Computed values

| Formula | Space group | System | Functional | Remark | Result |
|---|---|---|---|---|---|
| Bi4Si3O12 | I-43d | Re substituting for Bi, 1 in 8 | DFT (LDA) | doubtful: it includes the strain energy of another functional's geometry | energy of substitution 4.0 eV |
| hexagonal Gd2O2S | P-3m1 | (10-11) surface, 11.8 Å film | DFT-PBEsol | - | maximum spin magnetic moment on a single atom 6.853 Bohr magnetons |
| tetragonal InO4Ta | I41md, no. 109 | Ta_In^{×}, simulation box of 24 atoms | RS-DDH | doubtful: the run may have ended in a false, metastable or unconverged electronic or spin state | theoretical max. energy gap near E_F 3.449 eV; theoretical gap between the highest occupied and lowest unoccupied levels 0.000 eV; total magnetic moment per cell 0.250 Bohr magnetons; maximum spin magnetic moment on a single atom 0.175 Bohr magnetons |
| tetragonal Pd4Te (101) | P-421c, no. 114 | t_film = 7.9 Å | DFT-HSE06 | - | vacuum work function 4.5 eV |
| BaSrAl2 | Cmcm | (110) surface, 13.1 Å film | MS1 | - | D(E) averaged from about 0.2 eV below to about 0.2 eV above E_F 0.876 states/eV per atom |
| trigonal Se3Sn2 | P-3m1, no. 164 | - | optB88-vdW | - | atomic volume 28 Å³/atom |
| rhombohedral Mo2Ta5 | R-3m, no. 166 | - | EAM (force field) | - | bulk modulus K 207 GPa |
| orthorhombic CuSc2Se (010) | Cmcm, no. 63 | t_film = 10.5 Å | DFT-PBEsol | - | D(E) averaged from about 0.2 eV below to about 0.2 eV above E_F 0.830 states/eV per atom |
| monoclinic As2Ba4CdSb2Zn | Cm, no. 8 | - | PET-OMat-S (machine-learned potential) | - | bulk modulus K 32 GPa |
| orthorhombic Al2LaSi2 | Fmmm, no. 69 | - | DFT-HSE06 | - | atomic volume 19 Å³/atom |
| W3Mo2S7Se3 | Cm | N substituting for S (site 5 of 7), 1 in 14 | r²SCAN+D3(BJ) | - | theoretical max. energy gap near E_F 0.681 eV; theoretical gap between the highest occupied and lowest unoccupied levels 0.000 eV |
| orthorhombic InO4V | - | Na_In, substituted fraction x = 1/6 | DFT-HSE06 | - | theoretical max. energy gap near E_F 2.426 eV; theoretical gap between the highest occupied and lowest unoccupied levels 2.073 eV; total magnetic moment per cell 2 Bohr magnetons; maximum spin magnetic moment on a single atom 0.520 Bohr magnetons |
| In3Ga4P6As | Imm2 | Si substituting for P (site 3 of 6), 1 in 12 | DFT (LDA) | doubtful: it includes the strain energy of another functional's geometry | energy of substitution 1.6 eV |
| orthorhombic ordered Be2Hf0.75Zr0.25 | Fmmm, no. 69 | - | DFT-PBEsol | - | bulk modulus K 129 GPa |
| tetragonal CrO4Pd | I41md, no. 109 | - | DFT (LDA) | - | D(E) averaged from about 0.4 eV below to about 0.4 eV above E_F 0.484 states/eV per atom; spin polarization P close to the Fermi level 32.44 %; maximum spin magnetic moment on a single atom 1.688 Bohr magnetons |
| monoclinic N2Rb2Te | C2/c, no. 15 | O_N, substituted fraction x = 1/12 | DFT-PBEsol | - | total magnetic moment per cell 1 Bohr magnetons; maximum spin magnetic moment on a single atom 0.297 Bohr magnetons |
| hexagonal LuNiPb | P-62m, no. 189 | - | DFT-PBEsol | - | atomic volume 19 Å³/atom |
| B20 CoSi | - | Rh_Si, substituted fraction x = 1/16 | r²SCAN+rVV10 | - | energy of substitution 2.5 eV |
| trigonal CdMg2Se4Zn (11-20) | P3m1, no. 156 | t_film = 10.4 Å | DFT-HSE06 | - | mean NN distance 2.506 Å; slab thickness between the outermost nuclei 8.952 Å; shortest interatomic distance d_min 2.389 Å |
| DySe | - | slab cut parallel to the (001) plane, t ≈ 12 Å, outermost Dy atoms replaced with Y | DFT-PBEsol | - | mean NN distance 2.798 Å; thickness between the outermost atoms 8.949 Å; minimum distance d_min from a substitution site to any atom in the rest of the slab 2.719 Å |
| triclinic Ga2In5Se2Te5 | P1, no. 1 | - | HSEsol | - | D(E) averaged from about 0.4 eV below to about 0.4 eV above E_F 0.362 states/eV per atom |
| hexagonal GaLaRh (10-10) | P-62m, no. 189 | t_film = 12.3 Å | r²SCAN+SOC | doubtful: it includes the strain energy of another functional's geometry | E_surf 1.1 J/m^2 |
| Sc2Ir6B | Fm-3m | Ti substituting for Sc, 1 in 8 | rev-vdW-DF2 | - | D(E) averaged from about 0.4 eV below to about 0.4 eV above E_F 0.433 states/eV per atom |
| Cr2GaC MAX phase | P63/mmc | Pd substituting for Ga, 1 in 8 | DFT-r2SCAN | - | D(E) averaged from about 0.4 eV below to about 0.4 eV above E_F 0.826 states/eV per atom |